Calculated properties

HISS gives an interstitial O2 molecule in a-InZnO with In:Zn = 1:1 (at a site beside a void where it rests at charge -1 as a superoxide ion, with O bonded to Zn at 1.99 Å, Zn at 2.09 Å, and O bonded to Zn at 2.32 Å, In at 2.41 Å, Fermi level at the conduction band minimum, against O2 gas) (remark: a learned potential made the glass; not checked against measurements, and a related check on crystals missed; without dispersion; one site in one model; includes a lasting rearrangement of the glass) an energy required to form the defect in charge state -2 of -0.69 eV. DFT (r2SCAN) predicts that interstitial manganese (Mn_i) diffusion in Ti (P63/mmc) (remark: not checked against measurements; activation energies built on it missed their lab check) has a migration energy along [001] of 0.21 eV and an Em (3D) of 0.55 eV. transition-state theory on rev-vdW-DF2//r²SCAN+rVV10 (no better than guessing on published processes) gives the initial uptake of (cyclopentadienyl)trimethoxohafnium after the inhibitor bis(dimethylamino)dimethylsilane (100 Pa; a full layer wherever it stays) on uncovered W(110) vs. NH2/NH-terminated amorphous Si3N4 (4.3 and 4.3 per nm² respectively) (precursor at 10 Pa) (remark: this method missed its lab check on sticking probabilities; first steps on ideal surfaces, not a film's selectivity; one patch of a glass that a learned potential made; the slab has a lower form; this approach missed its lab check on selectivity; uptake on W(110) is rough) a base-10 logarithm of the uptake rate on W(110) relative to Si3N4 at 150 °C of -14.4, a base-10 logarithm of the uptake rate on W(110) relative to Si3N4 at 250 °C of -12.3 and a base-10 logarithm of the uptake rate on W(110) relative to Si3N4 at 350 °C of -10.6. HSE06 on r²SCAN geometries predicts that an O atom (bonded to 3 In at 2.00 to 2.15 Å) in low-density amorphous structure of InGaZnO4 at 5.24 grams per cubic centimetre (defect-free, quenched sample 1) (remark: such values missed their lab check; a learned potential made the glass) has a C_Q(¹⁷O) of -5.15 MHz. r²SCAN ΔSCF on r²SCAN+rVV10 geometries predicts that a Si atom (in CH3Cl2Si; bonded to C and 2 Cl, and to O of the surface) of reacted SiMeCl3 (split into CH3Cl2Si (on O) and Cl (with no bond to the surface)) on amorphous Al2O3 with 7.2 OH per nm² (coverage 0.90 per nm²) (remark: not checked against measurements; one small patch, and a learned potential made the glass; the surface is metastable, as it has a lower form; other products may be lower) has a core-level Si 2p3/2 binding-energy shift (relative to Si bonded to C and 3 Cl in gaseous SiMeCl3) of -1.53 eV, an initial-state part of the Si 2p3/2 shift (relative to Si bonded to C and 3 Cl in gaseous SiMeCl3) of -0.90 eV and a final-state (screening) part of the Si 2p3/2 shift (relative to Si bonded to C and 3 Cl in gaseous SiMeCl3) of -0.63 eV. r²SCAN+rVV10 gives pyridine adsorbed on bare Ru(0001) (1.01 nm² cell) a d(N_ads–Ru_surf), shortest of 2.08 Å, a d(C_ads–Ru_surf), shortest of 2.15 Å, a relative lengthening of the molecule's most elongated C-N bond upon adsorption of 4 % and a Q_Bader(adsorbate) of -0.53 e. TASK predicts that the (Ge)(O)(Si)Si• center plus S near the interface between HfO2/SiO2 and Si0.75Ge0.25(001) epitaxially strained to Si (0.6 Å into the Si0.75Ge0.25 from interface 1, the upper (001) face of Si0.75Ge0.25 against SiO2) (remark: one site in one model; a lower structure may be missing; the passivant also bonds to other atoms; the defect moves or rebonds away from this site; the same calculation in HSE06 missed its lab check) has a (+1/-1) charge transition level above the VBM of Si0.75Ge0.25 of 0.08 eV. r²SCAN on r²SCAN+rVV10 geometries predicts that a surface F atom (bonded to Si, and to Al of the adsorbate; level with the adsorbate-free surface's top heavy atom) beside reacted AlCl3 (split into AlCl2F (with F from the slab, on F) and Cl (on Si)) on Si(100)-(2×1), with one F on each dimer atom (coverage 0.85 per nm²) (remark: other products may be lower) has a ground-state QTAIM charge of F of -0.90 e and a final-state Bader charge of F, including the core-hole charge of -0.11 e. r²SCAN on r²SCAN+rVV10 geometries gives the reaction Si-O + NH3 → Si-NH2 + H-O of one molecule with one Si-O bond in non-crystalline SiOCN with 11 atom % H (represented by Si40O40N18C10H14) (at one 1.65 Å bond picked for a low transition state and for a low product, with the attacked Si bonded to 2 O and 2 N, and the leaving O to 2 Si at an angle of 134° to the bond) (remark: barely checked against measurements; the glass is a bond-switching model; probably about 0.2 eV too low, to judge by coupled cluster on molecules) a transition-state energy relative to the gas-phase molecule and pristine glass of 0.52 eV and a barrier height from the molecule's lowest-energy configuration adjacent to the bond of 0.95 eV. PBEsol on r²SCAN+rVV10 geometries gives Sr impurity replacing Hf at the 180° DW on (010) in the polar o-phase (Pca2_1) of Hf0.5Zr0.5O2 (with the tetragonal pattern kept and the polar layers in register, cations ordered in planes that alternate along c, charge -2, defect at (0, 0, 0) of the non-polar parent's cell, one defect per 53 Å² of wall) (remark: not checked against measurements; uncorrected for its images' field, which can attract the wall) an abs(E_domain 1 − E_domain 2) of the defect of 0.000 eV. hybrid DFT (HSE06) predicts that Zn_i in rock-salt MgO (remark: a lower state may be missing; a charge may not be stable; this method missed its lab check on levels) has a ZPL for capture of a valence-band hole (initial charge state +1) of 5.07 eV, a Franck–Condon shift for hole capture at charge +1 of 1.86 eV, a mean energy of the phonons coupled to hole capture by a centre of charge +1 of 57 meV, a classical activation energy for non-radiative capture of a hole by the defect with charge +1 of 1.38 eV, a peak emission energy Eem for hole capture at charge +1 (if radiative) of 3.21 eV and a PL FWHM (300 K, hole capture, initial charge +1) of 0.86 eV. rev-vdW-DF2 gives the transition state for O penetration into the Cu(111) surface (the most weakly bound atom of an adsorbed layer of 5.9 O atoms/nm² (3 per cell), with the others left on the surface, between its most stable site on the surface and that up to 2.15 Å deep) (remark: the saddle leads to a state with another adatom moved) a nearest-neighbor O–Cu distance of 1.94 Å. DFT (r2SCAN) predicts that a regular As-As bond near the Al2O3/As-terminated In0.5Ga0.5As(001) interface (1.2 Å into the In0.5Ga0.5As from interface 2, the lower As-terminated (001) face of In0.5Ga0.5As against Al2O3, total charge 0, reaction: As-As + H2 → As-H + H-As) (remark: one path at one site in one model; not checked against measurements) has a relative energy of the initial state (zero: separated neutral site and H2 gas molecule) of 0.07 eV and a FS energy referenced to the separated reactants, neutral site and gas-phase H2 of 0.00 eV. r²SCAN+rVV10 gives a cluster of 6 Cu atoms on a single layer of 1T-SnS2 (lowest heaped or upright form) a minimum Cu-Cu interatomic distance in the cluster of 2.29 Å, a shortest adsorbate–S(surface) distance of 2.17 Å, a sum of the Bader charges of the cluster atoms of 1.78 e, a Hirshfeld net spin population N↑ − N↓ of the cluster of 0.0 μB and an adhesion energy from a single-point free-cluster reference at the supported geometry (positive if bound) of 6.98 eV. a mean-field microkinetic model on optB88-vdW//rev-vdW-DF2 (worse than guessing on published processes) predicts that Mo growth on Mo(110) by thermal ALD, half-cycle A: MoO2I2, half-cycle B: H2 (doses: 10 Pa for 2 s then 100 Pa for 10 s, with 5 s purges) (remark: this model missed its lab check; saturation is unsure, as dense layers rebuild the surface; no growth of Mo, with solid MoO2 favoured; that may be false, as this functional puts deposition too far uphill) has a net Mo GPC at 100 °C of 0.00 atoms/nm², a net Mo GPC at 300 °C of 0.00 atoms/nm² and a net Mo GPC at 400 °C of 0.00 atoms/nm². r²SCAN+rVV10 predicts that the etch step (*Cl)2(*N)GaCl → the surface without it + GaCl3(g) (GaCl3 leaving; once the site has reacted with 3 Cl2) on bare GaN(10-10) (0.99 nm² cell) (remark: it's only for a move to another site; the saddle may be that of another motion) has a calculated HOMO–LUMO gap of the thin slab at the transition state, including surface states of 1.58 eV. r²SCAN on r²SCAN+rVV10 geometries predicts that a vacuum-separated ZrO2 (211) slab containing 5 cation planes and constructed from the antipolar orthorhombic structure (space group Pbca) (indexed on a 10.1 × 5.3 × 5.1 Å cell, in-plane lattice relaxed, with areas as cut, bare) (remark: not checked against measurements) has a specific surface energy (mean of both faces) of 1.21 J/m^2, an E_rel (reference: bulk monoclinic P21/c) of 384.8 meV per cation, an E(parent bulk) − E(monoclinic P21/c bulk) of 39.8 meV per cation and an absolute vacuum-level difference between the two surfaces of 0.00 eV. optB88-vdW//rev-vdW-DF2 predicts that CCHCHCCCHC(a) → CHCHCCCHC(a) + C(a) on the iridium (211) surface (remark: not checked against measurements) has a ΔE_rxn (species adsorbed separately) of -0.33 eV. ωB97M-V//ωB97X-D3(BJ) gives gaseous WCp(NO) (name: (cyclopentadienyl)(nitrosyl)tungsten) (remark: a ground state's spin is unsure; spin-contaminated) a relative electronic energy of the quintet state (triplet = 0) of 0.02 eV and a singlet–triplet splitting ΔEST (singlet minus triplet, no ZPE) of 0.19 eV. DD-r²SCAN predicts that interstitial N in monoclinic HfO2 (P21/c) (in its lowest form at each charge) (remark: not checked against measurements) has a minimum principal component of the elastic dipole tensor, charge state +1, Fermi level at the valence band maximum (positive for expansion) of -1.9 eV, a median eigenvalue of Pij for q = +1 and EF = Ev (positive = lattice expansion) of 5.5 eV and a maximum eigenvalue of the elastic dipole tensor Pij for q = +1 and EF = E_VBM (positive = expansive) of 10.5 eV. DFT (r2SCAN) predicts that Sc-substituted wurtzite GaN (50% cation-site substitution) ((0001) film at -1% biaxial strain, one quasi-random Ga24Sc24N48 cell, lowest unconstrained path found for polarization reversal in 48 formula units) (remark: not checked against measurements) has an energy barrier for polarization reversal of 72.2 meV per formula unit. hybrid DFT (HSE06) gives Te on As's site in CuAu-ordered GaAlAs2 (P-4m2) (an ordered alloy) (remark: this method missed its lab check) a highest stable charge q of 1 e and a minimum stable charge q_min of 0.00 e. ωB97X-D3(BJ) predicts that gaseous TeI4 (name: tellurium tetraiodide) has a distance from the Te centre to the nearest ligand I atom of 2.629 Å, a longest center-to-ligand Te–I distance of 2.807 Å, a smallest iodine–tellurium–iodine angle of 90 deg and a largest angle subtended at Te by two I atoms of 180 deg. rev-vdW-DF2 gives CNH(ads) → NH(ads) + C(ads) on mixed-terminated (Co/Si) CoSi(100) (remark: not checked against measurements; the surface itself rearranges) a ΔE_rxn (species adsorbed separately) of 0.76 eV.